Relaxed structures from a DFT study of Cl at the (11-24)[1-100] symmetric tilt grain boundary in hcp Ru

They can include metastable forms and reference structures, such as a clean host or a free molecule. Learned potentials proposed many of the starting structures, and made any amorphous part.

A periodic cell (1 Cl and 119 Ru atoms), relaxed in r2SCAN with the first 20 atoms held:
120
Lattice="4.6836 -6.8859 0 4.6836 6.8859 0 0 0 25.7668" pbc="T T T"
Ru 4.286 -2.728 0
Ru 2.739 0.715 0
Ru 7.423 0.715 0
Ru 4.286 4.158 0
Ru 5.076 -5.179 1.162
Ru 1.949 -1.736 1.162
Ru 6.634 -1.736 1.162
Ru 5.076 1.707 1.162
Ru 4.274 -0.718 1.78
Ru 2.751 2.725 1.78
Ru 7.434 2.725 1.78
Ru 4.275 6.168 1.78
Ru 4.274 -0.718 23.987
Ru 2.751 2.725 23.987
Ru 7.434 2.725 23.987
Ru 4.275 6.168 23.987
Ru 5.076 -5.179 24.605
Ru 1.949 -1.736 24.605
Ru 6.634 -1.736 24.605
Ru 5.076 1.707 24.605
Ru 5.047 -3.054 2.619
Ru 1.983 0.389 2.619
Ru 6.668 0.39 2.616
Ru 5.045 3.834 2.618
Ru 4.257 -5.435 3.557
Ru 2.773 -1.992 3.563
Ru 7.457 -1.991 3.561
Ru 4.261 1.45 3.561
Ru 5.078 -0.928 4.334
Ru 1.957 2.515 4.339
Ru 6.638 2.516 4.335
Ru 5.077 5.957 4.338
Ru 4.307 -3.314 5.192
Ru 2.734 0.129 5.19
Ru 7.415 0.123 5.195
Ru 4.302 3.566 5.197
Ru 5.085 -5.686 6.012
Ru 1.958 -2.24 6.017
Ru 6.634 -2.244 6.015
Ru 5.085 1.2 6.011
Ru 4.3 -1.198 6.876
Ru 7.435 2.249 6.866
Ru 2.739 2.255 6.883
Ru 4.295 5.694 6.877
Ru 5.082 -3.582 7.706
Ru 1.964 -0.122 7.693
Ru 6.653 -0.119 7.697
Ru 5.079 3.322 7.684
Ru 4.296 0.936 8.544
Ru 4.307 -5.959 8.562
Ru 2.743 -2.491 8.568
Ru 7.417 -2.511 8.558
Ru 5.121 -1.439 9.329
Ru 6.617 2.017 9.308
Ru 5.119 5.433 9.336
Ru 1.916 2.016 9.375
Ru 2.693 -0.417 10.233
Ru 4.332 3.071 10.238
Ru 4.342 -3.826 10.274
Ru 7.425 -0.351 10.272
Ru 4.997 -6.202 11.132
Ru 1.925 -2.724 11.106
Ru 6.585 -2.671 11.072
Ru 5.178 0.684 11.069
Cl 3.088 1.57 11.645
Ru 4.279 -1.714 11.729
Ru 7.419 1.763 11.726
Ru 4.273 5.151 11.724
Ru 5.028 -4.141 12.921
Ru 1.908 -0.762 12.941
Ru 6.639 -0.72 12.905
Ru 5.142 2.778 12.979
Ru 2.679 1.755 13.912
Ru 4.266 -1.702 14.051
Ru 7.407 1.74 14.062
Ru 4.266 5.156 14.053
Ru 5.065 -6.181 14.636
Ru 1.92 -2.732 14.678
Ru 6.598 -2.733 14.656
Ru 5.082 0.703 14.666
Ru 4.312 -3.833 15.525
Ru 2.684 -0.375 15.495
Ru 7.367 -0.392 15.502
Ru 4.281 3.021 15.507
Ru 5.097 -1.451 16.445
Ru 1.915 1.987 16.379
Ru 6.584 1.995 16.45
Ru 5.09 5.427 16.445
Ru 4.284 -5.963 17.214
Ru 2.72 -2.511 17.224
Ru 7.4 -2.516 17.218
Ru 4.286 0.922 17.212
Ru 5.065 -3.582 18.061
Ru 1.948 -0.128 18.059
Ru 6.634 -0.129 18.072
Ru 5.053 3.314 18.07
Ru 4.28 -1.2 18.895
Ru 2.724 2.242 18.878
Ru 7.413 2.242 18.894
Ru 4.279 5.687 18.893
Ru 5.073 -5.69 19.755
Ru 1.941 -2.247 19.756
Ru 6.623 -2.249 19.755
Ru 5.071 1.193 19.756
Ru 4.297 -3.321 20.574
Ru 2.718 0.124 20.573
Ru 7.402 0.124 20.579
Ru 4.294 3.563 20.574
Ru 5.069 -0.934 21.429
Ru 1.949 2.509 21.425
Ru 6.632 2.511 21.429
Ru 5.068 5.951 21.426
Ru 4.254 -5.44 22.206
Ru 2.766 -1.997 22.206
Ru 7.45 -1.999 22.206
Ru 4.252 1.445 22.207
Ru 5.044 -3.054 23.148
Ru 1.979 0.388 23.148
Ru 6.663 0.388 23.148
Ru 5.042 3.831 23.148

A periodic cell (1 Cl and 119 Ru atoms), relaxed in r2SCAN with the first 20 atoms held:
120
Lattice="4.6836 -6.8859 0 4.6836 6.8859 0 0 0 25.7668" pbc="T T T"
Ru 4.286 -2.728 0
Ru 2.739 0.715 0
Ru 7.423 0.715 0
Ru 4.286 4.158 0
Ru 5.076 -5.179 1.162
Ru 1.949 -1.736 1.162
Ru 6.634 -1.736 1.162
Ru 5.076 1.707 1.162
Ru 4.274 -0.718 1.78
Ru 2.751 2.725 1.78
Ru 7.434 2.725 1.78
Ru 4.275 6.168 1.78
Ru 4.274 -0.718 23.987
Ru 2.751 2.725 23.987
Ru 7.434 2.725 23.987
Ru 4.275 6.168 23.987
Ru 5.076 -5.179 24.605
Ru 1.949 -1.736 24.605
Ru 6.634 -1.736 24.605
Ru 5.076 1.707 24.605
Ru 5.043 -3.055 2.613
Ru 1.982 0.387 2.614
Ru 6.665 0.388 2.611
Ru 5.044 3.83 2.613
Ru 4.254 -5.436 3.55
Ru 2.77 -1.993 3.55
Ru 7.454 -1.996 3.55
Ru 4.255 1.448 3.552
Ru 5.073 -0.93 4.325
Ru 1.952 2.512 4.327
Ru 6.635 2.514 4.326
Ru 5.073 5.956 4.322
Ru 4.298 -3.318 5.175
Ru 2.726 0.124 5.175
Ru 7.409 0.126 5.173
Ru 4.299 3.57 5.175
Ru 5.08 -5.691 5.993
Ru 1.945 -2.251 5.999
Ru 6.628 -2.247 5.992
Ru 5.077 1.189 6.002
Ru 4.29 5.688 6.85
Ru 4.287 -1.198 6.857
Ru 2.731 2.243 6.854
Ru 7.42 2.242 6.855
Ru 5.065 -3.571 7.677
Ru 1.96 -0.137 7.672
Ru 6.636 -0.133 7.666
Ru 5.066 3.311 7.675
Ru 4.304 -5.957 8.523
Ru 2.734 -2.516 8.527
Ru 7.409 -2.523 8.512
Ru 4.284 0.933 8.529
Ru 5.094 -1.428 9.319
Ru 1.911 1.998 9.317
Ru 6.604 1.995 9.312
Ru 5.112 5.427 9.292
Ru 4.31 -3.839 10.242
Ru 2.684 -0.388 10.243
Ru 7.413 -0.362 10.151
Ru 4.319 3.037 10.249
Ru 6.604 -2.781 10.993
Ru 5.081 0.707 11.033
Ru 5.066 -6.171 11.083
Ru 1.921 -2.737 11.085
Ru 4.222 -1.739 11.722
Ru 2.735 1.712 11.723
Ru 7.397 1.734 11.724
Ru 4.344 5.181 11.691
Ru 5.07 -4.193 12.884
Cl 6.845 -1.439 12.883
Ru 1.915 -0.719 12.883
Ru 5.074 2.703 12.884
Ru 4.226 -1.735 14.044
Ru 2.739 1.715 14.043
Ru 7.402 1.733 14.043
Ru 4.348 5.181 14.077
Ru 5.067 -6.17 14.685
Ru 1.926 -2.736 14.682
Ru 5.082 0.709 14.736
Ru 6.61 -2.779 14.775
Ru 4.311 -3.836 15.525
Ru 2.687 -0.386 15.524
Ru 4.322 3.038 15.519
Ru 7.415 -0.36 15.616
Ru 5.096 -1.427 16.45
Ru 1.914 2 16.449
Ru 6.607 1.996 16.455
Ru 5.115 5.429 16.477
Ru 4.307 -5.956 17.244
Ru 2.736 -2.515 17.24
Ru 4.286 0.934 17.24
Ru 7.412 -2.523 17.255
Ru 5.065 -3.57 18.089
Ru 1.964 -0.136 18.096
Ru 6.639 -0.131 18.101
Ru 5.066 3.314 18.091
Ru 4.29 -1.198 18.911
Ru 2.732 2.243 18.912
Ru 7.421 2.243 18.912
Ru 4.292 5.689 18.918
Ru 5.082 -5.69 19.774
Ru 1.947 -2.25 19.768
Ru 6.631 -2.247 19.775
Ru 5.078 1.191 19.766
Ru 4.302 -3.318 20.593
Ru 2.725 0.125 20.592
Ru 7.409 0.126 20.595
Ru 4.302 3.569 20.593
Ru 5.075 -0.93 21.441
Ru 1.954 2.513 21.44
Ru 6.636 2.514 21.441
Ru 5.074 5.956 21.445
Ru 4.255 -5.437 22.216
Ru 2.771 -1.994 22.218
Ru 7.454 -1.997 22.217
Ru 4.257 1.448 22.215
Ru 5.045 -3.055 23.154
Ru 1.982 0.387 23.154
Ru 6.665 0.388 23.157
Ru 5.045 3.83 23.154

A periodic cell (1 Cl and 119 Ru atoms), relaxed in r2SCAN with the first 20 atoms held:
120
Lattice="4.6836 -6.8859 0 4.6836 6.8859 0 0 0 25.7668" pbc="T T T"
Ru 4.286 -2.728 0
Ru 2.739 0.715 0
Ru 7.423 0.715 0
Ru 4.286 4.158 0
Ru 5.076 -5.179 1.162
Ru 1.949 -1.736 1.162
Ru 6.634 -1.736 1.162
Ru 5.076 1.707 1.162
Ru 4.274 -0.718 1.78
Ru 2.751 2.725 1.78
Ru 7.434 2.725 1.78
Ru 4.275 6.168 1.78
Ru 4.274 -0.718 23.987
Ru 2.751 2.725 23.987
Ru 7.434 2.725 23.987
Ru 4.275 6.168 23.987
Ru 5.076 -5.179 24.605
Ru 1.949 -1.736 24.605
Ru 6.634 -1.736 24.605
Ru 5.076 1.707 24.605
Ru 5.045 -3.056 2.617
Ru 1.984 0.388 2.616
Ru 6.667 0.39 2.61
Ru 5.044 3.832 2.612
Ru 4.257 -5.434 3.549
Ru 2.772 -1.994 3.551
Ru 7.455 -1.998 3.555
Ru 4.259 1.447 3.552
Ru 5.079 -0.942 4.338
Ru 1.954 2.508 4.331
Ru 6.64 2.505 4.336
Ru 5.077 5.954 4.328
Ru 4.304 -3.323 5.181
Ru 2.727 0.124 5.182
Ru 7.414 0.121 5.181
Ru 4.306 3.566 5.179
Ru 5.081 -5.703 6.004
Ru 1.951 -2.248 5.996
Ru 6.637 -2.249 6.006
Ru 5.086 1.19 5.999
Ru 4.299 -1.199 6.863
Ru 2.741 2.242 6.858
Ru 7.426 2.243 6.857
Ru 4.299 5.68 6.855
Ru 5.08 -3.574 7.691
Ru 1.962 -0.126 7.693
Ru 6.648 -0.141 7.689
Ru 5.08 3.299 7.681
Ru 4.302 -5.974 8.536
Ru 2.739 -2.515 8.525
Ru 7.407 -2.508 8.533
Ru 4.303 0.926 8.521
Ru 5.127 -1.457 9.289
Ru 1.924 1.992 9.324
Ru 6.618 2.004 9.315
Ru 5.106 5.418 9.303
Ru 4.305 -3.851 10.223
Ru 2.697 -0.407 10.232
Ru 7.409 -0.388 10.188
Ru 4.357 3.021 10.218
Ru 5.102 -6.172 11.082
Ru 1.926 -2.742 11.087
Ru 5.101 0.686 11.061
Ru 4.265 -1.723 11.698
Ru 2.773 1.674 11.695
Ru 7.42 1.713 11.709
Ru 4.288 5.168 11.705
Cl 6.658 -2.741 12.104
Ru 1.934 -0.744 12.83
Ru 4.971 -4.233 12.937
Ru 5.099 2.703 12.869
Ru 6.614 -0.562 12.968
Ru 4.262 -1.712 14.046
Ru 2.726 1.703 14.043
Ru 7.403 1.752 14.073
Ru 4.295 5.203 14.056
Ru 5.07 -6.181 14.701
Ru 1.922 -2.723 14.682
Ru 6.619 -2.729 14.707
Ru 5.063 0.728 14.713
Ru 4.304 -3.82 15.544
Ru 2.691 -0.384 15.508
Ru 7.386 -0.375 15.549
Ru 4.307 3.058 15.5
Ru 1.909 2.002 16.447
Ru 5.09 -1.437 16.455
Ru 6.589 2.007 16.463
Ru 5.1 5.439 16.459
Ru 4.289 -5.952 17.241
Ru 2.72 -2.505 17.234
Ru 7.405 -2.517 17.224
Ru 4.278 0.935 17.241
Ru 5.057 -3.566 18.088
Ru 1.949 -0.121 18.086
Ru 6.631 -0.124 18.087
Ru 5.051 3.321 18.082
Ru 4.282 -1.193 18.902
Ru 7.411 2.248 18.908
Ru 2.726 2.252 18.903
Ru 4.28 5.693 18.908
Ru 5.072 -5.688 19.767
Ru 1.938 -2.243 19.767
Ru 6.626 -2.244 19.765
Ru 5.071 1.201 19.768
Ru 4.296 -3.315 20.587
Ru 2.719 0.127 20.584
Ru 7.401 0.129 20.587
Ru 4.296 3.571 20.587
Ru 5.068 -0.929 21.438
Ru 1.948 2.514 21.438
Ru 6.632 2.516 21.439
Ru 5.068 5.958 21.439
Ru 4.251 -5.436 22.213
Ru 2.767 -1.993 22.214
Ru 7.45 -1.995 22.213
Ru 4.251 1.449 22.213
Ru 5.043 -3.053 23.153
Ru 1.98 0.389 23.153
Ru 6.663 0.388 23.153
Ru 5.041 3.833 23.154

A periodic cell (1 Cl and 120 Ru atoms), relaxed in r2SCAN with the first 20 atoms held:
121
Lattice="4.6836 -6.8859 0 4.6836 6.8859 0 0 0 25.7668" pbc="T T T"
Ru 4.286 -2.728 0
Ru 2.739 0.715 0
Ru 7.423 0.715 0
Ru 4.286 4.158 0
Ru 5.076 -5.179 1.162
Ru 1.949 -1.736 1.162
Ru 6.634 -1.736 1.162
Ru 5.076 1.707 1.162
Ru 4.274 -0.718 1.78
Ru 2.751 2.725 1.78
Ru 7.434 2.725 1.78
Ru 4.275 6.168 1.78
Ru 4.274 -0.718 23.987
Ru 2.751 2.725 23.987
Ru 7.434 2.725 23.987
Ru 4.275 6.168 23.987
Ru 5.076 -5.179 24.605
Ru 1.949 -1.736 24.605
Ru 6.634 -1.736 24.605
Ru 5.076 1.707 24.605
Ru 5.042 -3.056 2.602
Ru 1.981 0.386 2.604
Ru 6.665 0.386 2.605
Ru 5.043 3.829 2.604
Ru 4.252 -5.442 3.538
Ru 2.768 -1.999 3.54
Ru 7.454 -1.999 3.54
Ru 4.253 1.442 3.54
Ru 5.073 -0.937 4.309
Ru 1.948 2.507 4.309
Ru 6.634 2.508 4.311
Ru 5.072 5.948 4.316
Ru 4.296 -3.326 5.159
Ru 2.721 0.119 5.158
Ru 7.406 0.116 5.159
Ru 4.299 3.562 5.161
Ru 5.078 -5.702 5.976
Ru 1.943 -2.256 5.977
Ru 6.625 -2.255 5.979
Ru 5.079 1.187 5.974
Ru 4.29 -1.206 6.823
Ru 2.729 2.245 6.815
Ru 7.419 2.236 6.833
Ru 4.284 5.679 6.83
Ru 5.061 -3.589 7.643
Ru 6.637 -0.134 7.645
Ru 5.071 3.304 7.648
Ru 1.958 -0.136 7.654
Ru 4.29 -5.971 8.494
Ru 2.739 -2.511 8.483
Ru 7.406 -2.528 8.501
Ru 4.282 0.915 8.469
Ru 1.898 1.974 9.248
Ru 5.089 -1.464 9.28
Ru 6.62 1.999 9.277
Ru 5.107 5.423 9.281
Ru 4.314 -3.849 10.213
Ru 2.7 -0.41 10.224
Ru 7.408 -0.394 10.195
Ru 4.317 3.054 10.161
Ru 5.151 0.601 10.872
Ru 5.073 -6.194 11.033
Ru 1.942 -2.74 11.031
Ru 6.603 -2.719 11.037
Ru 2.603 1.801 11.647
Ru 4.268 -1.791 11.708
Ru 7.432 1.717 11.713
Ru 4.287 5.175 11.679
Ru 5.098 -4.188 12.885
Ru 6.732 -0.799 12.884
Ru 1.878 -0.748 12.883
Cl 4.352 0.941 12.883
Ru 5.158 3.004 12.884
Ru 4.272 -1.788 14.059
Ru 7.436 1.718 14.053
Ru 2.606 1.804 14.119
Ru 4.289 5.178 14.087
Ru 5.074 -6.192 14.736
Ru 1.945 -2.738 14.736
Ru 6.608 -2.717 14.73
Ru 5.153 0.604 14.895
Ru 2.703 -0.408 15.542
Ru 4.315 -3.846 15.555
Ru 7.41 -0.391 15.573
Ru 4.318 3.058 15.608
Ru 5.09 -1.462 16.488
Ru 1.9 1.977 16.518
Ru 6.622 2.001 16.488
Ru 5.109 5.427 16.487
Ru 4.292 -5.968 17.273
Ru 2.741 -2.51 17.284
Ru 7.407 -2.526 17.267
Ru 4.283 0.916 17.299
Ru 5.061 -3.586 18.122
Ru 1.961 -0.134 18.113
Ru 6.639 -0.133 18.122
Ru 5.071 3.306 18.118
Ru 4.29 -1.204 18.945
Ru 7.418 2.237 18.933
Ru 4.285 5.679 18.937
Ru 2.729 2.247 18.952
Ru 5.079 -5.7 19.79
Ru 1.946 -2.255 19.79
Ru 6.627 -2.254 19.789
Ru 5.08 1.189 19.792
Ru 4.299 -3.326 20.609
Ru 2.72 0.12 20.61
Ru 7.407 0.117 20.608
Ru 4.301 3.563 20.608
Ru 5.074 -0.936 21.457
Ru 1.95 2.508 21.458
Ru 6.635 2.509 21.455
Ru 5.072 5.95 21.45
Ru 4.252 -5.442 22.229
Ru 2.77 -1.999 22.228
Ru 7.454 -1.999 22.227
Ru 4.254 1.442 22.226
Ru 5.042 -3.055 23.164
Ru 1.981 0.386 23.162
Ru 6.665 0.386 23.162
Ru 5.044 3.828 23.162

A periodic cell (1 Cl and 120 Ru atoms), relaxed in r2SCAN with the first 20 atoms held:
121
Lattice="4.6836 -6.8859 0 4.6836 6.8859 0 0 0 25.7668" pbc="T T T"
Ru 4.286 -2.728 0
Ru 2.739 0.715 0
Ru 7.423 0.715 0
Ru 4.286 4.158 0
Ru 5.076 -5.179 1.162
Ru 1.949 -1.736 1.162
Ru 6.634 -1.736 1.162
Ru 5.076 1.707 1.162
Ru 4.274 -0.718 1.78
Ru 2.751 2.725 1.78
Ru 7.434 2.725 1.78
Ru 4.275 6.168 1.78
Ru 4.274 -0.718 23.987
Ru 2.751 2.725 23.987
Ru 7.434 2.725 23.987
Ru 4.275 6.168 23.987
Ru 5.076 -5.179 24.605
Ru 1.949 -1.736 24.605
Ru 6.634 -1.736 24.605
Ru 5.076 1.707 24.605
Ru 5.044 -3.057 2.604
Ru 1.982 0.387 2.604
Ru 6.666 0.386 2.604
Ru 5.045 3.829 2.605
Ru 4.256 -5.439 3.541
Ru 2.772 -1.996 3.542
Ru 7.456 -1.997 3.539
Ru 4.255 1.445 3.541
Ru 5.076 -0.931 4.311
Ru 1.953 2.509 4.312
Ru 6.636 2.51 4.313
Ru 5.076 5.952 4.313
Ru 4.302 -3.321 5.157
Ru 2.725 0.121 5.157
Ru 7.412 0.121 5.159
Ru 4.301 3.567 5.162
Ru 5.083 -5.694 5.978
Ru 1.943 -2.253 5.979
Ru 6.627 -2.252 5.971
Ru 5.08 1.19 5.979
Ru 4.286 -1.204 6.829
Ru 2.73 2.238 6.834
Ru 7.427 2.237 6.831
Ru 4.301 5.689 6.833
Ru 5.076 -3.58 7.641
Ru 6.638 -0.133 7.644
Ru 1.957 -0.139 7.655
Ru 5.067 3.309 7.654
Ru 7.433 -2.531 8.444
Ru 4.305 -5.96 8.508
Ru 2.729 -2.527 8.492
Ru 4.288 0.932 8.489
Ru 5.085 -1.449 9.262
Ru 1.919 1.986 9.304
Ru 6.605 1.986 9.27
Ru 5.112 5.432 9.303
Ru 4.291 -3.827 10.191
Ru 2.68 -0.426 10.188
Ru 7.413 -0.38 10.178
Ru 4.341 3.055 10.216
Ru 6.655 -2.659 10.873
Ru 5.077 0.69 11.018
Ru 5.079 -6.171 11.057
Ru 1.942 -2.753 11.083
Ru 4.263 -1.689 11.677
Ru 2.842 1.56 11.667
Ru 7.336 1.657 11.653
Ru 4.301 5.19 11.719
Ru 4.373 -4.055 12.884
Cl 6.537 -3.573 12.883
Ru 1.969 -0.725 12.882
Ru 6.621 -0.644 12.885
Ru 5.107 2.687 12.884
Ru 4.302 5.193 14.048
Ru 4.264 -1.688 14.09
Ru 2.843 1.56 14.1
Ru 7.335 1.658 14.114
Ru 5.078 -6.17 14.71
Ru 1.944 -2.751 14.683
Ru 5.076 0.691 14.751
Ru 6.655 -2.657 14.894
Ru 4.289 -3.826 15.577
Ru 2.681 -0.424 15.58
Ru 7.414 -0.378 15.589
Ru 4.34 3.057 15.551
Ru 5.085 -1.447 16.506
Ru 1.92 1.988 16.462
Ru 6.604 1.987 16.496
Ru 5.112 5.433 16.465
Ru 4.305 -5.959 17.26
Ru 2.729 -2.526 17.274
Ru 7.432 -2.53 17.324
Ru 4.288 0.933 17.28
Ru 5.075 -3.578 18.125
Ru 1.957 -0.138 18.111
Ru 6.64 -0.132 18.123
Ru 5.066 3.311 18.112
Ru 4.285 -1.204 18.938
Ru 2.728 2.239 18.933
Ru 7.427 2.238 18.937
Ru 4.301 5.69 18.934
Ru 5.083 -5.693 19.79
Ru 1.946 -2.253 19.788
Ru 6.628 -2.252 19.797
Ru 5.081 1.191 19.788
Ru 4.304 -3.32 20.611
Ru 2.725 0.122 20.61
Ru 7.411 0.121 20.608
Ru 4.303 3.566 20.607
Ru 5.076 -0.93 21.456
Ru 1.954 2.51 21.454
Ru 6.636 2.511 21.454
Ru 5.076 5.952 21.453
Ru 4.256 -5.44 22.226
Ru 2.771 -1.997 22.226
Ru 7.457 -1.998 22.229
Ru 4.255 1.446 22.225
Ru 5.045 -3.057 23.162
Ru 1.982 0.387 23.163
Ru 6.667 0.387 23.163
Ru 5.045 3.829 23.161

A periodic cell (1 Cl and 120 Ru atoms), relaxed in r2SCAN with the first 20 atoms held:
121
Lattice="4.6836 -6.8859 0 4.6836 6.8859 0 0 0 25.7668" pbc="T T T"
Ru 4.286 -2.728 0
Ru 2.739 0.715 0
Ru 7.423 0.715 0
Ru 4.286 4.158 0
Ru 5.076 -5.179 1.162
Ru 1.949 -1.736 1.162
Ru 6.634 -1.736 1.162
Ru 5.076 1.707 1.162
Ru 4.274 -0.718 1.78
Ru 2.751 2.725 1.78
Ru 7.434 2.725 1.78
Ru 4.275 6.168 1.78
Ru 4.274 -0.718 23.987
Ru 2.751 2.725 23.987
Ru 7.434 2.725 23.987
Ru 4.275 6.168 23.987
Ru 5.076 -5.179 24.605
Ru 1.949 -1.736 24.605
Ru 6.634 -1.736 24.605
Ru 5.076 1.707 24.605
Ru 5.05 -3.059 2.604
Ru 1.986 0.384 2.607
Ru 6.671 0.386 2.604
Ru 5.05 3.828 2.604
Ru 4.265 -5.445 3.538
Ru 2.779 -2.001 3.543
Ru 7.465 -2.003 3.542
Ru 4.265 1.442 3.543
Ru 5.091 -0.941 4.305
Ru 1.965 2.503 4.317
Ru 6.647 2.506 4.312
Ru 5.086 5.943 4.319
Ru 4.32 -3.329 5.155
Ru 2.741 0.115 5.159
Ru 7.431 0.109 5.157
Ru 4.315 3.552 5.163
Ru 5.102 -5.71 5.977
Ru 1.966 -2.263 5.988
Ru 6.649 -2.259 5.98
Ru 5.106 1.179 5.976
Ru 4.32 -1.214 6.804
Ru 2.747 2.239 6.842
Ru 7.457 2.225 6.821
Ru 4.314 5.669 6.839
Ru 5.105 -3.612 7.645
Ru 5.092 3.292 7.65
Ru 1.985 -0.143 7.668
Ru 6.674 -0.142 7.651
Ru 4.347 -5.99 8.503
Ru 2.777 -2.489 8.493
Ru 7.442 -2.536 8.5
Ru 4.305 0.899 8.455
Ru 5.103 -1.473 9.244
Ru 6.679 2.026 9.242
Ru 1.941 1.962 9.323
Ru 5.142 5.403 9.306
Ru 4.342 -3.893 10.174
Ru 2.734 -0.471 10.199
Ru 7.51 -0.356 10.212
Ru 4.381 3.017 10.192
Ru 5.257 0.594 10.785
Ru 6.581 -2.62 11.018
Ru 5.054 -6.26 11.068
Ru 1.927 -2.787 11.076
Cl 2.662 2.22 11.608
Ru 4.293 -1.846 11.676
Ru 7.43 1.727 11.7
Ru 4.291 5.124 11.724
Ru 4.015 0.427 12.738
Ru 1.861 -0.832 12.935
Ru 6.579 -0.715 12.94
Ru 5.192 2.78 12.935
Ru 4.877 -4.087 12.995
Ru 2.47 1.838 13.997
Ru 4.254 -1.718 14.085
Ru 7.38 1.737 14.079
Ru 4.203 5.123 14.071
Ru 5.004 -6.224 14.738
Ru 1.885 -2.756 14.745
Ru 6.548 -2.7 14.736
Ru 5.092 0.684 14.891
Ru 4.253 -3.854 15.61
Ru 2.65 -0.381 15.553
Ru 7.352 -0.372 15.561
Ru 4.237 3.037 15.562
Ru 1.877 1.98 16.447
Ru 5.051 -1.451 16.502
Ru 6.59 2.027 16.514
Ru 5.054 5.423 16.47
Ru 4.255 -5.975 17.268
Ru 2.698 -2.494 17.276
Ru 7.369 -2.522 17.262
Ru 4.244 0.915 17.295
Ru 5.038 -3.586 18.119
Ru 1.92 -0.128 18.107
Ru 6.607 -0.131 18.117
Ru 5.028 3.313 18.111
Ru 4.262 -1.197 18.949
Ru 7.396 2.242 18.941
Ru 2.698 2.251 18.934
Ru 4.257 5.684 18.929
Ru 5.055 -5.694 19.787
Ru 1.92 -2.249 19.784
Ru 6.604 -2.248 19.787
Ru 5.058 1.194 19.793
Ru 4.281 -3.32 20.611
Ru 2.701 0.127 20.606
Ru 7.39 0.122 20.608
Ru 4.28 3.56 20.603
Ru 5.054 5.952 21.445
Ru 5.058 -0.93 21.455
Ru 1.934 2.51 21.454
Ru 6.619 2.513 21.455
Ru 4.243 -5.438 22.228
Ru 2.756 -1.996 22.224
Ru 7.443 -1.999 22.224
Ru 4.242 1.447 22.226
Ru 5.037 -3.055 23.162
Ru 1.974 0.387 23.16
Ru 6.659 0.386 23.161
Ru 5.038 3.831 23.161

A periodic cell (1 Cl and 119 Ru atoms), relaxed in r2SCAN with the first 20 atoms held:
120
Lattice="4.6836 -6.8859 0 4.6836 6.8859 0 0 0 25.7668" pbc="T T T"
Ru 4.286 -2.728 0
Ru 2.739 0.715 0
Ru 7.423 0.715 0
Ru 4.286 4.158 0
Ru 5.076 -5.179 1.162
Ru 1.949 -1.736 1.162
Ru 6.634 -1.736 1.162
Ru 5.076 1.707 1.162
Ru 4.274 -0.718 1.78
Ru 2.751 2.725 1.78
Ru 7.434 2.725 1.78
Ru 4.275 6.168 1.78
Ru 4.274 -0.718 23.987
Ru 2.751 2.725 23.987
Ru 7.434 2.725 23.987
Ru 4.275 6.168 23.987
Ru 5.076 -5.179 24.605
Ru 1.949 -1.736 24.605
Ru 6.634 -1.736 24.605
Ru 5.076 1.707 24.605
Ru 5.043 -3.054 2.612
Ru 1.98 0.392 2.619
Ru 6.665 0.392 2.616
Ru 5.043 3.833 2.616
Ru 4.256 -5.44 3.559
Ru 2.767 -1.987 3.555
Ru 7.455 -1.983 3.562
Ru 4.253 1.453 3.558
Ru 5.078 -0.928 4.333
Ru 1.953 2.522 4.332
Ru 6.635 2.517 4.335
Ru 5.073 5.957 4.332
Ru 4.298 -3.31 5.181
Ru 2.714 0.131 5.182
Ru 7.408 0.131 5.185
Ru 4.296 3.572 5.2
Ru 5.08 -5.664 6.019
Ru 6.637 -2.25 6.023
Ru 1.941 -2.239 6.01
Ru 5.081 1.203 6.013
Ru 4.244 -1.217 6.802
Ru 2.734 2.252 6.88
Ru 7.423 2.26 6.879
Ru 4.294 5.699 6.871
Ru 5.068 -3.623 7.67
Ru 1.962 -0.125 7.71
Ru 6.721 -0.101 7.685
Ru 5.069 3.344 7.723
Ru 4.291 -5.952 8.567
Ru 2.685 -2.546 8.563
Ru 7.454 -2.539 8.569
Ru 4.256 1.005 8.595
Cl 5.093 -1.135 8.926
Ru 1.912 2.009 9.337
Ru 6.602 1.982 9.349
Ru 5.112 5.456 9.344
Ru 4.334 -3.822 10.3
Ru 2.656 -0.353 10.316
Ru 7.454 -0.364 10.339
Ru 4.355 3.076 10.298
Ru 5.109 -6.158 11.114
Ru 1.967 -2.702 11.12
Ru 6.689 -2.764 11.197
Ru 5.131 0.775 11.221
Ru 4.428 -1.639 11.615
Ru 2.753 1.753 11.742
Ru 7.443 1.783 11.747
Ru 4.33 5.188 11.757
Ru 5.094 -4.164 12.915
Ru 1.955 -0.702 12.94
Ru 6.654 -0.714 12.905
Ru 5.1 2.748 12.907
Ru 4.269 -1.744 13.963
Ru 2.744 1.719 14.063
Ru 7.436 1.724 14.06
Ru 4.303 5.174 14.071
Ru 5.089 0.694 14.649
Ru 5.102 -6.179 14.675
Ru 1.946 -2.74 14.667
Ru 6.629 -2.733 14.653
Ru 4.334 -3.833 15.503
Ru 2.723 -0.413 15.502
Ru 7.388 -0.4 15.513
Ru 4.327 3.042 15.512
Ru 5.107 -1.456 16.407
Ru 6.601 1.985 16.446
Ru 1.921 1.985 16.452
Ru 5.119 5.433 16.456
Ru 4.298 -5.962 17.223
Ru 2.735 -2.522 17.223
Ru 7.416 -2.521 17.22
Ru 4.301 0.921 17.217
Ru 5.071 -3.575 18.071
Ru 1.966 -0.134 18.076
Ru 6.641 -0.136 18.072
Ru 5.068 3.31 18.077
Ru 4.296 -1.205 18.883
Ru 2.742 2.239 18.895
Ru 7.423 2.237 18.894
Ru 4.291 5.683 18.897
Ru 5.082 -5.693 19.76
Ru 1.951 -2.253 19.76
Ru 6.634 -2.25 19.759
Ru 5.081 1.191 19.759
Ru 4.303 -3.323 20.577
Ru 2.728 0.118 20.577
Ru 7.41 0.121 20.579
Ru 4.304 3.564 20.58
Ru 5.075 -0.936 21.43
Ru 1.956 2.507 21.431
Ru 6.638 2.508 21.432
Ru 5.075 5.951 21.432
Ru 4.257 -5.442 22.208
Ru 2.772 -1.999 22.209
Ru 7.456 -1.999 22.209
Ru 4.257 1.443 22.207
Ru 5.046 -3.055 23.151
Ru 1.983 0.389 23.151
Ru 6.665 0.387 23.15
Ru 5.045 3.83 23.151
